First-principles data

Calculations on tetragonal Y$_{5}$Al$_{2}$As [I4/mcm, No. 140] with DFT-r2SCAN yield a mean Bader basin volume (Y) of 19.7 Å³, a mean Bader basin volume (Al) of 34.3 Å³ and a mean Bader basin volume (As) of 36.6 Å³.